| formula | space group | system | method | remark | result | observed |
|---|---|---|---|---|---|---|
| tetradymite-type Bi2Te2Se | R-3m | uniaxial strain ε = +4.5% along [11-20] | TM | doubtful: the gap is so narrow that the bands may be crossed or inverted | theoretical smallest direct gap 0.119 eV | Bi2Te2Se (R-3m): band gap = 0.3 eV (n-type) |
| C2N2Se | Cmce | at a pressure of 8 GPa | SCAN+rVV10 | - | theoretical smallest direct gap 2.845 eV | - |
| carbon disulfide | Cmce | (010) plane strained biaxially by +4.5%, remaining dimensions unchanged | DSH | - | theoretical smallest direct gap 6.383 eV | - |
| CaGeSe2O8 | R-3m | - | HSE06 hybrid DFT | - | theoretical smallest direct gap 4.413 eV | - |
| SrAg2SeTe | P3m1 | biaxial ε∥ = +1.5%, (10-10) plane | r2SCAN meta-GGA | - | theoretical smallest direct gap 0.726 eV | - |
| HfTiSi2O8 | I-4m2 | on the lattice of HfSnSi2O8 | vdW-DF2 | - | theoretical smallest direct gap 2.109 eV | - |
| CF2OS | P2_1/c | biaxial ε∥ = -2.25%, (010) plane | HSE06+D3 | - | theoretical smallest direct gap 4.965 eV | - |
| Rb2NiH4 | I4/mmm | - | HSE06 hybrid DFT | - | theoretical smallest direct gap 3.019 eV | - |
| NaSrSbCl6 | P312 | - | HSE06 hybrid DFT | - | theoretical smallest direct gap 4.244 eV; hole mass (harmonic mean over directions) 1.506 m_e | - |
| Pb4SnS5 | R-3m | shear strain of +2.25% between the [11-20] and [1-100] directions | HSE06 hybrid DFT | - | theoretical smallest direct gap 0.602 eV | - |
| Sr2GeO2S2 | C2/m | on the lattice of Sr2SnO2S2 | HSE12s | - | theoretical smallest direct gap 3.170 eV | - |
| C16H30Si2 | P-1 | - | rVV10 | - | theoretical smallest direct gap 3.708 eV | - |
| Ca5MgTe5S | Cm | biaxial ε∥ = +0.75%, (100) plane | MS1 | - | theoretical smallest direct gap 2.575 eV | - |
| ordered Ge0.5Si0.5O2 | P-42_1m | biaxial ε∥ = -0.8%, (001) plane | HSE06@PBE | - | theoretical smallest direct gap 5.207 eV | - |
| bismuth antimonate | Cmc2_1 | - | HSE06 hybrid DFT | - | theoretical smallest direct gap 4.247 eV | - |
| bromoform (CHBr3) | P63 | at 3 GPa | TASK | - | theoretical smallest direct gap 4.549 eV | - |
| K2InBiI6 | R3 | - | DFT-LDA | - | theoretical smallest direct gap 0.780 eV | - |
| C4H3OsO4P | Cc | - | rVV10 | - | theoretical smallest direct gap 2.868 eV | - |
| C6H8B2Te4 | P-1 | at a pressure of 1 GPa | DSH | - | theoretical smallest direct gap 2.654 eV | - |
| AlGaS2Se | Cmc2_1 | (010) plane strained biaxially by +1.6%, remaining dimensions unchanged | HSE06+D3 | - | theoretical smallest direct gap 3.377 eV; hole mass (harmonic mean over directions) 0.902 m_e; energy relative to the unstrained cell 5.379 meV/atom; mean in-plane stress, positive in tension 2.652 GPa | - |
| Ca6W2N6O | R-3 | at a pressure of 9 GPa | AM05 | - | theoretical smallest direct gap 1.383 eV | - |
| UAs2O6 | P-3m1 | - | HSE06 hybrid DFT | - | theoretical smallest direct gap 2.786 eV; hole mass (harmonic mean over directions) 1.720 m_e | - |
| germanium tetrafluoride | I-43m | at a pressure of 1 GPa | DFT-LDA | - | theoretical smallest direct gap 5.746 eV | - |
| In4B3P7 | Imm2 | at a pressure of 6 GPa | WC | - | theoretical smallest direct gap 0.301 eV | - |